Computed values

RbSrH2F (P4/mmm, No. 123), constrained to the RbCaH2F lattice by HSE06 => mean distance to the nearest neighbour 2.435 Å, mean distance from the Sr site to its 6 nearest neighbours 2.253 Å